{"compound": "Pt", "space_group": "Fm-3m", "system": "B hopping between interstitial positions", "method": "r²SCAN + harmonic transition-state theory", "remark": "this method missed its lab check on diffusivities; run without spin, though r2SCAN would give the crystal moments", "log₁₀ D (D in m²/s) at 100 °C": -22.6, "log₁₀ D (D in m²/s) at 400 °C": -15.2, "log₁₀ D (D in m²/s) at 800 °C": -11.8, "diffusion activation energy Q (from the slope of the Arrhenius plot at 400 °C) [eV]": 1.22, "log10 of the diffusion pre-exponential factor D0 (m²/s) at 400 °C": -6.1}
{"compound": "Ni1 Si1", "space_group": "Pnma", "system": "P hopping between interstitial positions, in its stable configuration P displaces Ni and occupies its site, along [010], where diffusion is fastest", "method": "RPBE + harmonic transition-state theory on rescaled r²SCAN geometries and vibrations", "remark": "not checked against measurements; one saddle of the network is mostly a move of host atoms, with an assumed prefactor; most of the impurity would be trapped at vacancies, so a measured diffusivity would be lower; reaching this path from the most stable site may cost more", "log₁₀ D (D in m²/s) at 100 °C": -26.5, "log₁₀ D (D in m²/s) at 400 °C": -17.7, "log₁₀ D (D in m²/s) at 800 °C": -13.5, "diffusion activation energy Q (from the slope of the Arrhenius plot at 400 °C) [eV]": 1.49, "log10 of the diffusion pre-exponential factor D0 (m²/s) at 400 °C": -6.6}
{"compound": "Ti", "space_group": "P63/mmc", "system": "O hopping between interstitial positions, along the fastest diffusion direction, nearly isotropic", "method": "PBEsol + harmonic transition-state theory on rescaled r²SCAN geometries and vibrations", "remark": "the same calculation in r2SCAN missed its lab check on diffusivities", "log₁₀ D (D in m²/s) at 100 °C": -35.8, "log₁₀ D (D in m²/s) at 400 °C": -22.5, "log₁₀ D (D in m²/s) at 800 °C": -16.4, "diffusion activation energy Q (from the slope of the Arrhenius plot at 400 °C) [eV]": 2.20, "log10 of the diffusion pre-exponential factor D0 (m²/s) at 400 °C": -6.1}
{"compound": "Ta2N", "space_group": "P-31m", "system": "Cl migration by the interstitial mechanism, at rest Cl takes a site of N and pushes that atom out, in the slowest direction, along [001]", "method": "RPBE + harmonic transition-state theory on rescaled r²SCAN geometries and vibrations", "remark": "not checked against measurements; the lowest interstitial has a host atom off its site, which may take a high barrier to reach; the small cell strains the saddle, raising its energy; most of the impurity would be trapped at vacancies, so a measured diffusivity would be lower; reaching this path from the most stable site may cost more", "log₁₀ D (D in m²/s) at 100 °C": -30.5, "log₁₀ D (D in m²/s) at 400 °C": -19.8, "log₁₀ D (D in m²/s) at 800 °C": -14.9, "diffusion activation energy Q (from the slope of the Arrhenius plot at 400 °C) [eV]": 1.77, "log10 of the diffusion pre-exponential factor D0 (m²/s) at 400 °C": -6.5}
{"compound": "Pd2 Si1", "space_group": "P-62m", "system": "H hopping between interstitial positions, excluding tunneling effects, slowest principal axis of D, parallel to [001]", "method": "r²SCAN+rVV10 + harmonic transition-state theory on rescaled r²SCAN geometries and vibrations", "remark": "not checked against measurements", "log₁₀ D (D in m²/s) at 100 °C": -13.1, "log₁₀ D (D in m²/s) at 400 °C": -10.3, "log₁₀ D (D in m²/s) at 800 °C": -9.1, "diffusion activation energy Q (from the slope of the Arrhenius plot at 400 °C) [eV]": 0.45, "log10 of the diffusion pre-exponential factor D0 (m²/s) at 400 °C": -6.9}
{"compound": "Ni2Si", "space_group": "Pnma", "system": "O migration by the interstitial mechanism, in the fastest direction, along [010]", "method": "PBEsol + harmonic transition-state theory on rescaled r²SCAN geometries and vibrations", "remark": "not checked against measurements", "log₁₀ D (D in m²/s) at 100 °C": -20.2, "log₁₀ D (D in m²/s) at 400 °C": -14.2, "log₁₀ D (D in m²/s) at 800 °C": -11.5, "diffusion activation energy Q (from the slope of the Arrhenius plot at 400 °C) [eV]": 0.98, "log10 of the diffusion pre-exponential factor D0 (m²/s) at 400 °C": -6.9}
{"compound": "Zr", "space_group": "P63/mmc", "system": "H migration by the interstitial mechanism, no tunneling, in the slowest direction, nearly isotropic", "method": "RPBE + harmonic transition-state theory on rescaled r²SCAN geometries and vibrations", "remark": "the same calculation in r2SCAN missed its lab check on activation energies", "log₁₀ D (D in m²/s) at 100 °C": -11.7, "log₁₀ D (D in m²/s) at 400 °C": -9.3, "log₁₀ D (D in m²/s) at 800 °C": -8.2, "diffusion activation energy Q (from the slope of the Arrhenius plot at 400 °C) [eV]": 0.40, "log10 of the diffusion pre-exponential factor D0 (m²/s) at 400 °C": -6.2}
{"compound": "Ta2AlC", "space_group": "P63/mmc", "system": "H migration by the interstitial mechanism, no tunneling, in the fastest direction, within the (001) plane", "method": "r²SCAN + harmonic transition-state theory", "remark": "not checked against measurements", "log₁₀ D (D in m²/s) at 100 °C": -13.3, "log₁₀ D (D in m²/s) at 400 °C": -10.2, "log₁₀ D (D in m²/s) at 800 °C": -8.7, "diffusion activation energy Q (from the slope of the Arrhenius plot at 400 °C) [eV]": 0.51, "log10 of the diffusion pre-exponential factor D0 (m²/s) at 400 °C": -6.3}
{"compound": "C1 Mo2", "space_group": "Pbcn", "system": "H hopping between interstitial positions, excluding tunneling effects, slowest principal axis of D, parallel to [100]", "method": "PBEsol + harmonic transition-state theory on rescaled r²SCAN geometries and vibrations", "remark": "not checked against measurements", "log₁₀ D (D in m²/s) at 100 °C": -21.7, "log₁₀ D (D in m²/s) at 400 °C": -14.7, "log₁₀ D (D in m²/s) at 800 °C": -11.5, "diffusion activation energy Q (from the slope of the Arrhenius plot at 400 °C) [eV]": 1.15, "log10 of the diffusion pre-exponential factor D0 (m²/s) at 400 °C": -6.1}
{"compound": "Al1 C1 Ti2", "space_group": "P63/mmc", "system": "H hopping between interstitial positions, tunnelling ignored, direction of most rapid transport, along the (001) planes", "method": "r²SCAN + harmonic transition-state theory", "remark": "not checked against measurements", "log₁₀ D (D in m²/s) at 100 °C": -11.1, "log₁₀ D (D in m²/s) at 400 °C": -8.9, "log₁₀ D (D in m²/s) at 800 °C": -8.0, "diffusion activation energy Q (from the slope of the Arrhenius plot at 400 °C) [eV]": 0.35, "log10 of the diffusion pre-exponential factor D0 (m²/s) at 400 °C": -6.3}
{"compound": "Si1 Ti1", "space_group": "Pnma", "system": "H hopping between interstitial positions, tunneling neglected, along the fastest direction [010]", "method": "PBEsol + harmonic transition-state theory on rescaled r²SCAN geometries and vibrations", "remark": "not checked against measurements", "log₁₀ D (D in m²/s) at 100 °C": -15.8, "log₁₀ D (D in m²/s) at 400 °C": -11.4, "log₁₀ D (D in m²/s) at 800 °C": -9.4, "diffusion activation energy Q (from the slope of the Arrhenius plot at 400 °C) [eV]": 0.73, "log10 of the diffusion pre-exponential factor D0 (m²/s) at 400 °C": -5.9}
{"compound": "Al3Sc", "space_group": "Pm-3m", "system": "Ar migration by the interstitial mechanism, at rest Ar takes a site of Al and pushes that atom out", "method": "r²SCAN + harmonic transition-state theory", "remark": "not checked against measurements; the small cell strains the interstitial, raising its energy; most of the impurity would be trapped at vacancies, so a measured diffusivity would be lower", "log₁₀ D (D in m²/s) at 100 °C": -33.4, "log₁₀ D (D in m²/s) at 400 °C": -21.6, "log₁₀ D (D in m²/s) at 800 °C": -16.2, "diffusion activation energy Q (from the slope of the Arrhenius plot at 400 °C) [eV]": 1.95, "log10 of the diffusion pre-exponential factor D0 (m²/s) at 400 °C": -7.0}